DFT results

Al4NP2As (space group Pmm2) by hybrid DFT (HSE06) -> computed lowest direct band-gap energy E_dir 1.561 eV